DFT results

## UKS2 (space group R-3m)
r2SCAN+rVV10 results
nearest neighbours (U–S): 2.82 Å
nearest neighbours (K–S): 3.17 Å